Simulation summary

According to PBEsol, 24R-CSi (-1.5% biaxial (0001) strain at constant perpendicular cell length) has an electron effective mass of 0.47 m_0. As measured, unstrained CSi (6H, P63mc) has an electron mass of 0.61 m_e.